Computed values

## monoclinic Li3TaO4 (11-1) (P2/c), outermost layer Li2O, subsurface LiO, 2 O, LiTa, 2 O, Ta and LiO, from the bulk band edges
HSE06 hybrid DFT results
EA: 1.06 eV

## La2CF2 (P-3m1), (01-12) surface, ending in LaF over C, from the bulk band edges
r2SCAN meta-GGA results
EA: 1.81 eV